ZnCdTe2 (Pm)
functional: PBEsol
calculated density: 5.806 g cm⁻³
average nearest-neighbour interatomic distance: 2.684 angstrom
Zn–neighbour distance averaged over the 4 closest atoms: 2.648 angstrom
Cd–neighbour distance averaged over the 4 closest atoms: 2.795 angstrom

Mg3SnSe4 (Pm-3m)
functional: PBE
calculated density: 4.593 g cm⁻³
average nearest-neighbour interatomic distance: 2.841 angstrom
cell parameter a: 5.682 angstrom
Sn–neighbour distance averaged over the 6 closest atoms: 2.841 angstrom
Mg–neighbour distance averaged over the 6 closest atoms: 2.841 angstrom

Ca3MgF8 (Pm-3m)
functional: PBE
calculated density: 3.140 g cm⁻³
average nearest-neighbour interatomic distance: 2.281 angstrom
cell parameter a: 5.392 angstrom
Ca–neighbour distance averaged over the 8 closest atoms: 2.363 angstrom
Mg–neighbour distance averaged over the 8 closest atoms: 2.254 angstrom

Pt6NiPdSi8 (Pm)
functional: PBE
calculated density: 10.83 g cm⁻³
average nearest-neighbour interatomic distance: 2.414 angstrom
cell parameter a: 5.590 angstrom
lattice constant b: 3.573 angstrom
cell length c: 11.97 angstrom
conventional-cell β: 90.14 °

AlIn3B2P2As4 (C2)
functional: PBE
calculated density: 4.803 g cm⁻³
average nearest-neighbour interatomic distance: 2.334 angstrom
cell parameter a: 5.480 angstrom
lattice constant b: 17.38 angstrom
cell length c: 5.478 angstrom
conventional-cell β: 90.16 °

ScInGaAlN4 (P2/m)
functional: PBEsol
calculated density: 6.261 g cm⁻³
average nearest-neighbour interatomic distance: 2.123 angstrom
cell parameter a: 5.290 angstrom
lattice constant b: 3.100 angstrom
cell length c: 5.349 angstrom
conventional-cell β: 109.1 °

SrHfZn3CdSb4 (Pm)
functional: PBEsol
calculated density: 7.353 g cm⁻³
average nearest-neighbour interatomic distance: 2.777 angstrom
cell parameter a: 6.930 angstrom
lattice constant b: 4.920 angstrom
cell length c: 7.033 angstrom
conventional-cell β: 91.22 °

Al2Ga2P3As (Amm2)
functional: PBEsol
calculated density: 3.589 g cm⁻³
average nearest-neighbour interatomic distance: 2.372 angstrom
cell parameter a: 3.896 angstrom
lattice constant b: 7.794 angstrom
cell length c: 11.01 angstrom
Ga–neighbour distance averaged over the 4 closest atoms: 2.384 angstrom

SrCaCd4Sb4 (C2/m)
functional: r²SCAN
calculated density: 5.911 g cm⁻³
average nearest-neighbour interatomic distance: 2.965 angstrom
cell parameter a: 17.54 angstrom
lattice constant b: 4.720 angstrom
cell length c: 8.163 angstrom
conventional-cell β: 117.7 °

GeHf4SnN8 (Pm)
functional: PBE
calculated density: 7.730 g cm⁻³
average nearest-neighbour interatomic distance: 2.012 angstrom
cell parameter a: 8.144 angstrom
lattice constant b: 3.479 angstrom
cell length c: 8.633 angstrom
conventional-cell β: 116.7 °

ordered Al0.5Ga1.5O3 (Pm)
functional: PBEsol
calculated density: 5.494 g cm⁻³
average nearest-neighbour interatomic distance: 1.915 angstrom
cell parameter a: 5.427 angstrom
lattice constant b: 3.115 angstrom
cell length c: 6.204 angstrom
conventional-cell β: 106.9 °

In2GaAl4PAs6 (Cm)
functional: PBE
calculated density: 4.263 g cm⁻³
average nearest-neighbour interatomic distance: 2.478 angstrom
cell parameter a: 13.64 angstrom
lattice constant b: 4.120 angstrom
cell length c: 12.37 angstrom
conventional-cell β: 95.88 °

Zr3NbB8 (P6/mmm)
functional: PBE
calculated density: 6.264 g cm⁻³
average nearest-neighbour interatomic distance: 2.047 angstrom
cell parameter a: 6.304 angstrom
cell length c: 3.490 angstrom
Zr–neighbour distance averaged over the 12 closest atoms: 2.525 angstrom
Nb–neighbour distance averaged over the 12 closest atoms: 2.509 angstrom

C2Si3 (Cm)
functional: PBEsol
calculated density: 3.072 g cm⁻³
average nearest-neighbour interatomic distance: 1.817 angstrom
cell parameter a: 10.43 angstrom
lattice constant b: 2.740 angstrom
cell length c: 9.225 angstrom
conventional-cell β: 117.3 °

CsSbF6 (R-3)
functional: r²SCAN
calculated density: 4.306 g cm⁻³
average nearest-neighbour interatomic distance: 2.047 angstrom
smallest interatomic separation: 1.898 angstrom

CdCoC2O6 (R-3)
functional: r²SCAN
calculated density: 4.671 g cm⁻³
average nearest-neighbour interatomic distance: 1.473 angstrom
cell parameter a: 4.806 angstrom
cell length c: 15.53 angstrom
Cd–neighbour distance averaged over the 6 closest atoms: 2.311 angstrom
Co–neighbour distance averaged over the 6 closest atoms: 2.093 angstrom

Co4AlSiO8 (F-43m)
functional: PBE
calculated density: 5.017 g cm⁻³
average nearest-neighbour interatomic distance: 1.811 angstrom
cell parameter a: 8.215 angstrom
Al–neighbour distance averaged over the 4 closest atoms: 1.778 angstrom
Si–neighbour distance averaged over the 4 closest atoms: 1.676 angstrom

L10 PdPt
functional: PBEsol
calculated density: 17.00 g cm⁻³
average nearest-neighbour interatomic distance: 2.749 angstrom
Pd–neighbour distance averaged over the 12 closest atoms: 2.751 angstrom
Pt–neighbour distance averaged over the 12 closest atoms: 2.751 angstrom

SnGeSi2C4 (Pm)
functional: PBEsol
calculated density: 5.085 g cm⁻³
average nearest-neighbour interatomic distance: 1.924 angstrom
Sn–neighbour distance averaged over the 4 closest atoms: 2.097 angstrom
Ge–neighbour distance averaged over the 4 closest atoms: 1.983 angstrom

MnIrBr6 (C2/c)
functional: rev-vdW-DF2
calculated density: 5.630 g cm⁻³
average nearest-neighbour interatomic distance: 2.477 angstrom
cell parameter a: 12.35 angstrom
lattice constant b: 11.18 angstrom
cell length c: 6.352 angstrom
conventional-cell β: 102.1 °

Cr4MnVO8 (F-43m)
functional: PBEsol
remark: not the ground state
calculated density: 5.008 g cm⁻³
average nearest-neighbour interatomic distance: 1.975 angstrom
cell parameter a: 8.369 angstrom
Mn–neighbour distance averaged over the 4 closest atoms: 2.001 angstrom

CaMg3F8 (Pm-3m)
functional: PBE
calculated density: 3.235 g cm⁻³
average nearest-neighbour interatomic distance: 2.212 angstrom
cell parameter a: 5.143 angstrom
Ca–neighbour distance averaged over the 8 closest atoms: 2.297 angstrom
Mg–neighbour distance averaged over the 8 closest atoms: 2.205 angstrom

SnSi2S2O4 (P1)
functional: PBEsol
calculated density: 3.126 g cm⁻³
average nearest-neighbour interatomic distance: 1.771 angstrom
cell parameter a: 5.147 angstrom
lattice constant b: 5.812 angstrom
cell length c: 5.973 angstrom
mean O NN distance: 1.616 angstrom

HfZrSiGeO8 (I-4m2)
functional: PBE
calculated density: 5.957 g cm⁻³
average nearest-neighbour interatomic distance: 1.775 angstrom
cell parameter a: 6.714 angstrom
cell length c: 6.164 angstrom
Si–neighbour distance averaged over the 4 closest atoms: 1.647 angstrom
Ge–neighbour distance averaged over the 4 closest atoms: 1.755 angstrom

ordered AlAs0.5P0.5 (P-4m2)
functional: PBEsol
calculated density: 3.071 g cm⁻³
average nearest-neighbour interatomic distance: 2.399 angstrom
P–neighbour distance averaged over the 4 closest atoms: 2.385 angstrom
As–neighbour distance averaged over the 4 closest atoms: 2.440 angstrom

CuAu-ordered InGaSb2 (P-4m2)
functional: r²SCAN
calculated density: 5.552 g cm⁻³
average nearest-neighbour interatomic distance: 2.719 angstrom
In–neighbour distance averaged over the 4 closest atoms: 2.815 angstrom
Ga–neighbour distance averaged over the 4 closest atoms: 2.688 angstrom

Sn5Si4C3 (Cm)
functional: PBE
calculated density: 5.099 g cm⁻³
average nearest-neighbour interatomic distance: 2.104 angstrom
cell parameter a: 14.63 angstrom
lattice constant b: 3.601 angstrom
cell length c: 9.682 angstrom
conventional-cell β: 108.7 °

Co2Ni2Cu3Pd (Pmm2)
functional: PBE
calculated density: 9.289 g cm⁻³
average nearest-neighbour interatomic distance: 2.496 angstrom
cell parameter a: 2.579 angstrom
lattice constant b: 3.559 angstrom
cell length c: 10.37 angstrom
Cu–neighbour distance averaged over the 12 closest atoms: 2.560 angstrom

Li4As3PSe8 (Cm)
functional: PBEsol
calculated density: 4.689 g cm⁻³
average nearest-neighbour interatomic distance: 2.447 angstrom
cell parameter a: 13.12 angstrom
lattice constant b: 7.647 angstrom
cell length c: 7.641 angstrom
conventional-cell β: 122.3 °

Co2Ni2GeSi3 (Pm)
functional: PBEsol
calculated density: 6.831 g cm⁻³
average nearest-neighbour interatomic distance: 2.269 angstrom
cell parameter a: 5.212 angstrom
lattice constant b: 3.173 angstrom
cell length c: 5.764 angstrom
conventional-cell β: 90.07 °

HfZr2TiO8 (I-4)
functional: PBEsol
calculated density: 6.854 g cm⁻³
average nearest-neighbour interatomic distance: 1.973 angstrom
cell parameter a: 5.011 angstrom
cell length c: 10.36 angstrom
Ti–neighbour distance averaged over the 4 closest atoms: 1.854 angstrom

ScAlO3 (R-3c)
functional: PBE
calculated density: 4.104 g cm⁻³
average nearest-neighbour interatomic distance: 1.930 angstrom
cell parameter a: 5.165 angstrom
cell length c: 12.60 angstrom
Sc–neighbour distance averaged over the 3 closest atoms: 2.042 angstrom
observed: ScAlO3 (perovskite, Pnma): density 4.28 g/cm³